Task: estimate the GGA-PBE result for the (11-20) surface of RhCo (R-3m) (7.9 Å film).
Answer: average nearest-neighbour interatomic distance 2.485 Å, z_max − z_min of the slab's atomic positions 6.528 Å and separation of the closest pair of atoms 2.400 Å

Q: What does PBE+D3(BJ) give for a free-standing 2D crystal of ordered Hf0.5Zr0.5STe (Pm) (1 layer thick)?
A: The average nearest-neighbour interatomic distance is 2.652 Å, the distance between the outermost atomic planes is 3.250 Å, the length of lattice vector a is 3.763 Å and the b is 6.512 Å.

Task: estimate the GGA-PBE result for the (100) surface plane of ordered Sn0.5Ge0.5 (Fmmm) (thickness t = 8.2 Å).
Answer: average nearest-neighbour interatomic distance 2.726 Å, z_max − z_min of the slab's atomic positions 5.719 Å and separation of the closest pair of atoms 2.554 Å

Q: What does GGA-PBE give for the (10-10) surface plane of trigonal platinum dibismuthide (P31m) (thickness t = 5.8 Å)?
A: The average nearest-neighbour interatomic distance is 2.721 Å, the z_max − z_min of the slab's atomic positions is 4.553 Å and the separation of the closest pair of atoms is 2.691 Å.